MgLa<sub>2</sub>HfO<sub>6</sub> in #148 by HSE06 → theoretical lowest direct band-gap energy E<sub>dir</sub> 6.340 eV, hole conductivity effective mass (directional harmonic mean) 1.032 m₀
TiSi2C3 in P3m1, at 10 GPa by HSE06 → theoretical lowest direct band-gap energy E<sub>dir</sub> 2.012 eV
Mg<sub>3</sub>PBrI<sub>2</sub> in #6 by HISS+SOC → theoretical lowest direct band-gap energy E<sub>dir</sub> 3.486 eV
InAl<sub>2</sub>BP<sub>4</sub> in #160, at a pressure of 8 GPa by sX-LDA → theoretical lowest direct band-gap energy E<sub>dir</sub> 0.444 eV
CdHgZn<sub>2</sub>S<sub>4</sub> in #8, -0.75% [010] uniaxial strain by PBEsol → theoretical lowest direct band-gap energy E<sub>dir</sub> 0.892 eV
Al3PAs2 in I-4m2, +2% biaxial strain in the (001) plane, other dimensions held by SG4 → theoretical lowest direct band-gap energy E<sub>dir</sub> 1.647 eV
chalcopyrite CuInS<sub>2</sub>, (001) biaxial strain, ε<sub>∥</sub> = +3%, ε<sub>⊥</sub> = 0 by HSE06 → theoretical lowest direct band-gap energy E<sub>dir</sub> 1.139 eV, strain energy per atom 15.99 meV per atom, direction-averaged in-plane stress σ<sub>ip</sub> (positive for tension) 3.699 GPa; vs expt.: unstrained CuInS2 (chalcopyrite, I-42d): band gap 1.53 eV (300 K)
AgNCO in #11 by DSH → theoretical lowest direct band-gap energy E<sub>dir</sub> 5.870 eV
Mg₃PbTeSSe₂ in Cm by MS2 → theoretical lowest direct band-gap energy E<sub>dir</sub> 2.416 eV
BeZnSe<sub>2</sub> in #26 by PBEsol → theoretical lowest direct band-gap energy E<sub>dir</sub> 2.322 eV
AgTaCl<sub>6</sub> in #148 by BEEF-vdW → theoretical lowest direct band-gap energy E<sub>dir</sub> 2.189 eV
Sn<sub>3</sub>MgO<sub>4</sub> in #38, [010], [100] shear strain component = +3% by GLLB-SC → theoretical lowest direct band-gap energy E<sub>dir</sub> 3.208 eV